First-principles data

We ran DD-RSH-CAM on interstitial Mo (Mo(i)) in monoclinic O2Zr (remark: a lower state may be missing; less sure for a partly filled d or f shell; this method missed its lab check) and found that its transition level above valence band (+2/+1) is 4.07 eV, its transition level below conduction band (+2/+1) is 2.22 eV, its transition level above valence band (+1/0) is 5.01 eV and its transition level below conduction band (+1/0) is 1.28 eV.
We ran r2SCAN meta-GGA on a Ge-on-N substitution (GeN) in wurtzite GaN (P6_3mc) (in its lowest form at each charge) (remark: not checked against measurements) and found that its transition level above valence band (0/-1) is 1.42 eV, its pressure coefficient of the transition level's height above the valence band (0/-1) is 7 meV/GPa and its pressure coefficient of the transition level's depth below the conduction band (0/-1) is 29 meV/GPa.
When the in-layer S interstitial in free-standing 2H Janus MoSSe monolayer is calculated with r2SCAN+rVV10 (remark: the same atoms are lower as another defect; such values missed their lab check), the transition level above valence band (0/-1) is 1.97 eV, the transition level below conduction band (0/-1) is -0.30 eV and the transition level relative to the vacuum level (0/-1) is -3.91 eV.
We ran r2SCAN+rVV10 on In_Se defect in a free-standing InSe monolayer (remark: the same atoms are lower as another defect; such values missed their lab check) and found that its transition level above valence band (+2/+1) is -0.29 eV, its transition level below conduction band (+2/+1) is 2.36 eV, its transition level relative to the vacuum level (+2/+1) is -6.56 eV, its transition level above valence band (+1/0) is 0.43 eV, its transition level below conduction band (+1/0) is 1.64 eV and its transition level relative to the vacuum level (+1/0) is -5.84 eV.